First-principles data

Within TM, Zn₂AlNO₂ (100) in Cmc2₁ (film 9.5 angstroms in thickness) (remark: doubtful: it includes the strain energy of another functional's geometry) is found to have a surface energy of 1.03 J/m^2.
TaMoSi₂C₄ (112̄0) in P3m1 (film 4.7 angstroms in thickness) was studied in DFT (PBEsol), where its surface energy equals 2.23 J/m^2.
Within r2SCAN meta-GGA, Ag₃InSn₂ (010) in Cmcm (film 8.5 angstroms in thickness) is found to have a surface energy of 0.74 J/m^2.
Within MACE-MPA-0 (machine-learned potential), MnP-type VS (010) (film 4.7 angstroms in thickness) is found to have a surface energy of 1.05 J/m^2.
SrSbS₂I (010) in P2₁/m (film 13.1 angstroms in thickness) was studied in HISS (remark: doubtful: it includes the strain energy of another functional's geometry), where its surface energy equals 0.23 J/m^2.
Hf₂ZnC (112̄0) in R3̄m (film 6.5 angstroms in thickness) was studied in DFT (PBEsol), where its surface energy equals 2.48 J/m^2.
Within MACE-MPA-0 (machine-learned potential), Pd₂Ni₂Zn₃ (101̄1) in R3̄m (film 3.5 angstroms in thickness) is found to have a surface energy of 1.41 J/m^2.
The (001) surface of SrSnF6 in Fm-3m (8.7 Å film) was studied in SevenNet-l3i5 (machine-learned potential), where its surface energy equals 0.29 J/m^2.